DFT (r2SCAN) predicts that Al8Cu4Yb (I4/mmm) has an absorption of a small sphere in water (400 to 700 nm) of 8.3 μm²/μm³ and an absorption of a small sphere in water (700 to 1350 nm) of 3.3 μm²/μm³. DFT (r2SCAN) predicts that FeMnNbTi (F-43m) has an electrons per atom (filled shells, Fe 3d) of 6.9 and a band centre from the Fermi level (filled shells, Fe 3d) of -2.23 eV. DFT (r2SCAN) gives RuSSn (P21/c) an elastic constant (C44) of 45.3 GPa, an elastic constant (C55) of 46.9 GPa, an elastic constant (C66) of 56.2 GPa, an elastic constant (C15) of 16.1 GPa, an elastic constant (C25) of -23.7 GPa and an elastic constant (C35) of 1.6 GPa. DFT (r2SCAN) gives YNiCuSn2 (I-4m2) an interband ε2 (0.5 eV) of 25, an interband ε2 (0.75 eV) of 26, an interband ε2 (1 eV) of 15, an interband ε2 (1.25 eV) of 13, an interband ε2 (1.5 eV) of 13 and an interband ε2 (2 eV) of 13. DFT (r2SCAN) gives C2GaMgTi4 (P-6m2) an absorption of a small sphere in water (400 to 700 nm) of 15 μm²/μm³ and an absorption of a small sphere in water (700 to 1350 nm) of 6.7 μm²/μm³. DFT (r2SCAN) gives BaPd4As2 (Cmmm) an interband ε2 (0.5 eV) of 29, an interband ε2 (0.75 eV) of 23, an interband ε2 (1 eV) of 19, an interband ε2 (1.25 eV) of 15, an interband ε2 (1.5 eV) of 13 and an interband ε2 (2 eV) of 12. r2SCAN with spin–orbit coupling predicts that KMgMoCl6 (P-31c) has an orbital moments (spins along c, Mo) of -0.055 μB and an orbital moments (spins along [1 −1 0], Mo) of -0.056 μB. DFT (r2SCAN) predicts that MnNbTa (I4mm) has a nearest neighbours (Ta–Mn) of 2.65 Å and a nearest neighbours (Nb–Mn) of 2.66 Å.